DFT results

BePbSn2Te4 (P2/m) by vdW-DF-cx (remark: doubtful: it includes the strain energy of another functional's geometry) => E_f -0.15 eV/atom
Zn4S3Te (R3m) by vdW-DF3-opt1 => E_f -0.71 eV/atom
Fe2C (I4/mcm) by SevenNet-l3i5 (machine-learned potential) => E_f 0.17 eV/atom; vs experimental value: Fe2C (phase not stated): formation enthalpy 20.6 kJ/mol, or 0.0712 eV/atom (298 K)
LaYPdGa (Amm2) by PBEsol => E_f -0.69 eV/atom